Calculated properties

| Crystal | Symmetry | System | Theory | Remark | Defect formation energy [eV] |
|---|---|---|---|---|---|
| trigonal SnHfS3Se | P3m1, trigonal | Se_i^{0}, 24-atom cell, from the pure elements | PET-OMat-S+D3(BJ) (machine-learned potential) | - | 1.88 |
| cubic ordered Sn0.5Ge0.5 | F-43m, cubic | F_i^{0}, 32-atom cell, Sn-rich | PET-MAD-S 1.6 (machine-learned potential) | - | -2.10 |
| Hg4TeS3 | P-43m | neutral S vacancy, 32-atom cell, from the pure elements | DFT-LDA | doubtful: it includes the strain energy of another functional's geometry | 1.32 |
| trigonal ordered MoS0.5Te1.5 | P3m1, trigonal | Va_Te^{0} (site 1 of 3), 24-atom cell, from the pure elements | rVV10 | - | 2.21 |
| Ti3NbN4 | P4/mmm | neutral N vacancy (next to 4 Nb and 2 Ti), 32-atom cell, from the pure elements | r²SCAN | doubtful: it includes the strain energy of another functional's geometry | 1.77 |
| rhombohedral GeSi3C3Sn | R3m, rhombohedral | Va_Si^{0} (site 3 of 3), 32-atom cell, from the pure elements | GGA-PBEsol | doubtful | -0.71 |
| trigonal PdSe (palladium monoselenide) | P-3m1, trigonal | Se_Pd^{0}, 36-atom cell, Se-rich | GGA-PBEsol | - | 0.88 |
| cubic CuY | Pm-3m, cubic | Cu_Y^{0}, 32-atom cell, Y-rich | DFT-LDA | doubtful: it includes the strain energy of another functional's geometry | 2.35 |